DFT results

compound & functional & remark & activation barrier with respect to the separately adsorbed reactants [eV] \\
\hline
MoCl4* + Zn* → MoCl3* + ZnCl* on Mo(110) & optB88-vdW//rev-vdW-DF2 & the same calculation in rev-vdW-DF2 missed its lab check; only an estimate, as no saddle converged; the top lies below the separated reactants or products & 0.73 \\